First-principles data

With HSE06-D3(BJ)//r2SCAN+rVV10, we obtain for a neutral S atom on Si's site in Br/Si(001)-(2×1) (2.36 nm² cell) (remark: r2SCAN+rVV10 missed its lab check; includes a rearrangement of the surface; other bonds change too) a segregation energy from the ninth atomic layer to the top atomic layer (negative if favourable) of -0.03 eV.